Crystal & Symmetry & Case & Functional & Remark & Result \\
\hline
wurtzite AlN & P63mc & Ca on Al's site next to a vacancy of N, net spin 0 μB at charge 0 and 1 μB at charge -1 & DD-r2SCAN + one-dimensional multiphonon theory with HSE06 coupling & from an extrapolated curve; such values missed their lab check badly, and real capture can be far faster & electron capture cross section by direct multiphonon emission at 300 K for the defect in charge state 0 3.1e-17 cm² \\
added hydrogen atom in amorphous Ru$_{70}$Ta$_{30}$ & - & in one cell, at the highest saddle of the easiest endless path, with nearby atoms Ru 1.68, Ta 1.93, Ta 1.94 Å away & r2SCAN meta-GGA & a learned potential made the glass & q$_{Bader}$(H) -0.42 e; estimated partial volume per H atom 2.9 Å^3; maximum host-atom displacement (Ta atom) 0.12 Å \\
Gd-doped monoclinic Hf$_{0.5}$Zr$_{0.5}$O$_{2}$ (P21/c) with Gd on 12.5% of cation sites and charge-compensating vacancies on 3.12% of O sites & - & ε$_{xx}$ = ε$_{yy}$ = -2% referred to the polar phase's (001) plane, this phase's own lowest-energy orientation, one SQS realization, Hf$_{14}$Zr$_{14}$Gd$_{4}$O$_{62}$ & DFT-LDA & not checked against measurements & total energy relative to the ferroelectric orthorhombic (Pca2_1) film 5.8 meV per formula unit \\
hydroxylated m-ZrO$_{2}$($\bar{1}$11), 4.5 bridging OH groups per nm² & - & ordered monolayer of the silanetriol C6H8O3Si (O-H* + R-Si(OH)3 → O-Si(OH)2R* + H2O, R = phenyl) & optB88-vdW on rev-vdW-DF2 geometries & this kind of calculation missed its lab check; the silanes aren't cross-linked; at one density or more, includes a rearrangement of the surface; at one density or more, protons moved, so the layer isn't quite the equation's product & coverage Γ with the lowest energy per adsorbed molecule (2.25 or 4.51) 2.25 molecules/nm² \\